Simulation summary

RbTl<sub>2</sub>Cu<sub>2</sub>Br<sub>7</sub> (space group R32, rhombohedral) | r2SCAN+rVV10 | nearest neighbours (Cu–Br) 2.35 Å | nearest neighbours (Tl–Br) 3.17 Å | nearest neighbours (Rb–Br) 3.38 Å
ScPt<sub>2</sub>Ag (space group P4/mmm, tetragonal) | r2SCAN meta-GGA | nearest neighbours (Pt–Ag) 2.82 Å | nearest neighbours (Sc–Pt) 2.82 Å